Calculated properties

When Sr3Ag3Al8 (Immm) is calculated with DFT-r2SCAN, the unscreened plasma energy of the conduction electrons is 3.79 eV, the smallest principal Drude plasma energy ħω_p is 3.43 eV, the lowest bulk plasmon energy is 12.49 eV, the localised surface plasmon Q factor (−ε1/ε2) for 633 nm light is 0.06, the percentage of solar radiation absorbed by an opaque slab is 40 % and the T_lum (film thickness 10 nm) is 18 %.